DFT results

PBEsol on r2SCAN geometries gives interstitial H at the intrinsic stacking fault on (111) in AlN (space group F-43m) (charge +1) (remark: not checked against measurements) a minimum segregation energy over sites in the planar fault, for the side of the polar fault on which the defect has the lower energy, negative if bound to the fault of 0.183 eV and a minimum segregation energy over sites near the planar fault, for the side of the polar fault on which the defect has the lower energy, negative if bound to the fault of 0.007 eV. r2SCAN meta-GGA predicts that substitutional Be on the Cu site at the (111) extrinsic stacking fault in copper (space group Fm-3m) (remark: not checked against measurements) has a segregation energy at the site closest to the fault plane (negative = bound) of -0.012 eV and a minimum segregation energy among sites near the fault, negative if attractive of -0.036 eV. r2SCAN (VASP) gives Pd_Al at the (111) intrinsic stacking fault in aluminium (space group Fm-3m) (remark: not checked against measurements) a segregation energy at the site closest to the fault plane (negative = bound) of 0.047 eV and a minimum segregation energy among sites near the fault, negative if attractive of -0.036 eV. PBEsol on r2SCAN geometries predicts that one N atom replacing one Si atom at the (4,2)-type single Shockley SF on (0001) in carborundum (space group P63mc) (polytype 6H, Zhdanov numbers along the outward normal of the Si face, net charge +1) (remark: not checked against measurements) has a dopant segregation energy at the site closest to the fault plane, taken from the side of the polar fault with the lower dopant energy, negative values meaning segregation is favored of 0.104 eV and a minimum segregation energy over sites near the planar fault, for the side of the polar fault on which the defect has the lower energy, negative if bound to the fault of 0.056 eV. RPBE on r2SCAN geometries gives palladium on a ruthenium site at an I1-type (0001) stacking fault in elemental ruthenium (space group P63/mmc) (remark: not checked against measurements; the reference site may not be converged) a segregation energy at the site closest to the fault plane (negative = bound) of -0.272 eV. BEEF-vdW on rescaled rev-vdW-DF2 geometries gives W_Ni in the outermost plane of δ-Ni2Si(100) (Ni termination) (indexed with b < a < c) (remark: the same calculation in rev-vdW-DF2 missed its lab check on pure metals; run without spin, though it may be magnetic) a segregation energy relative to the equivalent site 4.4 Å below the surface (negative if this site is favored) of 1.10 eV. PBEsol on r2SCAN geometries predicts that interstitial F atom at an intrinsic stacking fault (ISF) on (111) in platinum (space group Fm-3m) (remark: not checked against measurements) has a segregation energy for the most stable site in the planar fault, with negative values meaning binding of -0.847 eV. HSE06 on r2SCAN geometries gives substitutional Cl solute on the Se site at a coherent (111) twin boundary in zinc monoselenide (space group F-43m) (rotation twin, q = +1) (remark: not checked against measurements) a dopant segregation energy at the site closest to the fault plane, taken from the side of the polar fault with the lower dopant energy, negative values meaning segregation is favored of -0.011 eV. BEEF-vdW on rescaled rev-vdW-DF2 geometries gives the IrSi(011) slab containing one Si_Ir antisite defect 0.8 Å from its Si-terminated surface (indexed with b < a < c) (remark: the same calculation in rev-vdW-DF2 missed its lab check on pure metals; metastable, as the impurity lies lower away from the site; reference state: a whole plane shifted sideways, so it may depend on the slab's size) a segregation energy relative to the equivalent site 3.5 Å below the surface (negative if this site is favored) of -0.39 eV. rev-vdW-DF2 predicts that the CoSi(100) slab with one Sb atom substituted at the Co site 0.1 Å below its Co/Si-terminated surface (structural relaxation displaces antimony from the site) (remark: this method missed its lab check on pure metals; metastable, as the impurity lies lower away from the site; reference state: metastable, as a structure with a displaced host atom lies over 1 eV lower) has a segregation energy relative to the equivalent site 4.3 Å below the surface (negative if this site is favored) of -5.13 eV. PBEsol on r2SCAN geometries predicts that Cu_Ir at the unstable stacking fault along the 1/6[11-2] slip path on (111) in iridium (space group Fm-3m) (remark: not checked against measurements) has a segregation energy at the site closest to the fault plane (negative = bound) of -0.195 eV. r2SCAN meta-GGA predicts that W on Ta's site at the coherent twin boundary on (112) in Ta (space group Im-3m) (after sliding sideways from the ideal structure) (remark: not checked against measurements) has a segregation energy at the site closest to the fault plane (negative = bound) of 0.216 eV and a minimum segregation energy among sites near the fault, negative if attractive of 0.027 eV. rev-vdW-DF2 predicts that Al-terminated θ-CuAl2(001) with one Cu atom 1.0 Å below the surface replaced by Si (remark: this method missed its lab check on pure metals; reference state: run without spin, though it may be magnetic) has a segregation energy relative to the equivalent site 3.5 Å below the surface (negative if this site is favored) of -0.28 eV. rev-vdW-DF2 predicts that the Ti5Si3(0001) slab with one O atom substituted at the Ti site 0.2 Å below its Si/Ti-terminated surface (structural relaxation displaces oxygen from the site) (remark: this method missed its lab check on pure metals; reference state: metastable, as the impurity lies lower away from the site) has a segregation energy relative to the equivalent site 5.1 Å below the surface (negative if this site is favored) of -1.69 eV. RPBE on r2SCAN geometries predicts that Fe on Ti's site at the top of the slip by 1/2[1-10] on (110) in TiN (space group Fm-3m) (remark: not checked against measurements) has a segregation energy at the site closest to the fault plane (negative = bound) of -0.573 eV. r2SCAN (VASP) predicts that S_As at the (111) intrinsic stacking fault in gallium monoarsenide (space group F-43m) (q = +1) (remark: not checked against measurements; uncertain by about 0.005 eV from the potential step across the fault) has a dopant segregation energy at the site closest to the fault plane, taken from the side of the polar fault with the lower dopant energy, negative values meaning segregation is favored of -0.019 eV.